Calculated properties

According to r2SCAN meta-GGA, monoclinic BiIr4S8 (C2/m, monoclinic) has a bulk modulus B of 121 GPa.